Computed values

With RPBE//rev-vdW-DF2, we obtain for C2H6(ads) on Ir(100) (remark: the same calculation in rev-vdW-DF2 missed its lab check) an adsorption energy (negative if bound) of 0.21 eV and a formation energy (against CH4(g) and H2(g)) of 1.04 eV.

With rev-vdW-DF2, we obtain for the surface species SiH3N(C(CH3)(NCH3))(CH3) on mixed-terminated (Co/Si) CoSi2(110) (remark: this method missed its lab check; some starts fell apart, so it may be short-lived) an adsorption energy (negative if bound) of -1.03 eV and a formation energy (against CH4(g), NH3(g), SiH4(g) and H2(g)) of 3.24 eV.

With rev-vdW-DF2, we obtain for CH3OH adsorbed on Si-terminated HfSi(210) (axes b < c < a) (remark: this method missed its lab check) an adsorption energy (negative if bound) of -1.16 eV and a formation energy (against CH4(g), H2O(g) and H2(g)) of 0.02 eV.

Calculations on CH4 on bare beta-Si3N4(10-10) (adsorbed without dissociation, 0.76/nm²) with HSE06-D3//r²SCAN+rVV10 (remark: not checked against measurements) yield an adsorption energy (negative if bound) of -0.29 eV.

With rev-vdW-DF2//r²SCAN+rVV10, we obtain for SiH2Cl2 adsorbed at the bare (001) face of monoclinic ZrO2 (adsorbed without dissociation, 0.93/nm²) (remark: not checked against measurements; the surface is metastable, as it has a lower form; at best metastable, as a reacted form is lower in r2SCAN+rVV10; a bond of the surface opens) an adsorption energy (negative if bound) of -1.88 eV.

Calculations on Sc(Me-amd)3 adsorbed on Al/Sc-terminated Al3Sc(111) precovered with 2.5 CH3CH(CH2)CH3 per nm² (2.03 nm² cell, Me-amd: N,N'-dimethylacetamidinate) with optB88-vdW//rev-vdW-DF2 (remark: the same calculation in rev-vdW-DF2 missed its lab check on clean surfaces) yield an adsorption energy (negative if bound) of -2.28 eV and a change in adsorption energy from the clean surface (positive if weaker) of 0.50 eV.

With r²SCAN+rVV10//rev-vdW-DF2, we obtain for Ru(dmbd)(CO)3 adsorbed on Ru(10-15) precovered with 11.8 H per nm² (1.69 nm² cell, dmbd: 2,3-dimethylbutadiene) (remark: the same calculation in rev-vdW-DF2 missed its lab check on clean surfaces; an adsorbed state may be short-lived; it may split as it lands) an adsorption energy (negative if bound) of -3.47 eV and a change in adsorption energy from the clean surface (positive if weaker) of 2.13 eV.

With HSE06-D3//r²SCAN+rVV10, we obtain for H2 on fluorinated rutile SnO2(110) (4.7 terminal F and 4.7 bridging F per nm²) (adsorbed without dissociation, 0.78/nm²) (remark: not checked against measurements; depends on the slab's thickness) an adsorption energy (negative if bound) of -0.09 eV.

Calculations on MoO2Cl adsorbed on a silicon-terminated Mo3Si(110) slab precovered with 11.8 oxygen atoms per nm² (supercell area of 1.35 nm²) with r²SCAN+rVV10//rev-vdW-DF2 (remark: the same calculation in rev-vdW-DF2 missed its lab check on clean surfaces; the surface itself rearranges; the layer rearranges into a higher form than its reference, and a lower one may exist; the layer has a lower arrangement that the search missed) yield an adsorption energy (negative if bound) of -4.41 eV.

Calculations on dicobalt hexacarbonyl tert-butylacetylene adsorbed on bare rutile TiO2(110) (adsorbed without dissociation, 0.65/nm²) with HSE06-D3//r²SCAN+rVV10 (remark: not checked against measurements; depends on the slab's thickness) yield an adsorption energy (negative if bound) of -1.41 eV.

Calculations on WF6 adsorbed on AlN(10-10), with one NH2 on each top Al and one H on each top N (coverage 1.08 per nm², intact) with ωB97M-V//r²SCAN+rVV10 (remark: not checked against measurements; at best metastable, as a reacted form is lower in r2SCAN+rVV10; a bond of the surface opens) yield an adsorption energy (negative if bound) of -1.30 eV.

Calculations on CH3NC(CH3)NCH2 on Al-terminated Ni2Al3(10-11) with RPBE//rev-vdW-DF2 (remark: the same calculation in rev-vdW-DF2 missed its lab check) yield an adsorption energy (negative if bound) of -2.93 eV and a formation energy (against CH4(g), NH3(g) and H2(g)) of 3.85 eV.

Calculations on O3 adsorbed on α-cristobalite SiO2(101) with 4.9 Cl per nm² (coverage 0.61 per nm², intact) with HSE06-D3//r²SCAN+rVV10 (remark: not checked against measurements; at best metastable, as a reacted form is lower in r2SCAN+rVV10) yield an adsorption energy (negative if bound) of -0.16 eV.

Calculations on WOF4* on Si-terminated tetragonal WSi2(112) with H* preadsorbed at 7.2 nm⁻² (supercell area of 1.24 nm²) with optB88-vdW//rev-vdW-DF2 (remark: the same calculation in rev-vdW-DF2 missed its lab check on clean surfaces) yield an adsorption energy (negative if bound) of -0.62 eV.

With rev-vdW-DF2, we obtain for AlClF2 on the Al-terminated (110) surface of D0₂₃ ZrAl3 (remark: this method missed its lab check) an adsorption energy (negative if bound) of -2.33 eV and a formation energy (against Al(s), HCl(g), HF(g) and H2(g)) of -5.81 eV.

Calculations on AsH3(ads) on freestanding ML-WSe2 (adsorbed without dissociation, 0.66/nm²) with r²SCAN+rVV10 (remark: not checked against measurements) yield an adsorption energy (negative if bound) of -0.19 eV.

Calculations on MoO2Cl2 adsorbed on bare Si(111), with adatoms and rest atoms (2×2) (coverage 0.65 per nm², intact) with HSE06-D3//r²SCAN+rVV10 (remark: the same calculation in r2SCAN+rVV10 missed its lab check; not fully relaxed; at best metastable, as a reacted form is lower in r2SCAN+rVV10) yield an adsorption energy (negative if bound) of -3.57 eV.

Calculations on HCOOH adsorbed on a free monolayer of WS2 (coverage 0.72 per nm², intact) with r²SCAN+rVV10 (remark: not checked against measurements) yield an adsorption energy (negative if bound) of -0.24 eV.

Calculations on dicobalt hexacarbonyl tert-butylacetylene adsorbed on Ge(100)-(2×1), with one OH and one H on each dimer, and every OH on the same side of the row (coverage 0.78 per nm², intact) with ωB97M-V//r²SCAN+rVV10 (remark: not checked against measurements) yield an adsorption energy (negative if bound) of -0.86 eV.

With rev-vdW-DF2//r²SCAN+rVV10, we obtain for EtSH adsorbed on fluorinated hexagonal La2O3(0001), with 15.0 F per nm² (adsorbed without dissociation, 0.83/nm²) (remark: not checked against measurements; one of several forms of this termination; the surface is metastable, as it has a lower form) an adsorption energy (negative if bound) of -0.64 eV.

With rev-vdW-DF2, we obtain for CH4 adsorbed on Al/Cu-terminated η2-CuAl(001) (axes b < c < a) (remark: this method missed its lab check) an adsorption energy (negative if bound) of -0.13 eV.

Calculations on dimethylaluminum isopropoxide on clean Pd(111) (adsorbed without dissociation, 0.95/nm²) with r²SCAN+rVV10 (remark: this method missed its lab check; partly dissociated, with a bond stretched by over 18%; counts from the monomer, though the vapour can be largely dimers) yield an adsorption energy (negative if bound) of -2.56 eV.

Calculations on TaCl5 on the chlorinated (-111) surface of monoclinic HfO2, carrying 2.3 terminal and 6.9 bridging Cl per nm² (adsorbed without dissociation, 0.76/nm²) with ωB97M-V//r²SCAN+rVV10 (remark: not checked against measurements) yield an adsorption energy (negative if bound) of -0.80 eV.

Calculations on (CH3)2NNH2 adsorbed on Mo(110) precovered with 2.7 CH2CHCH2 per nm² (1.12 nm² cell) with rev-vdW-DF2 (remark: this method missed its lab check on clean surfaces) yield an adsorption energy (negative if bound) of -0.99 eV and a change in adsorption energy from the clean surface (positive if weaker) of 0.79 eV.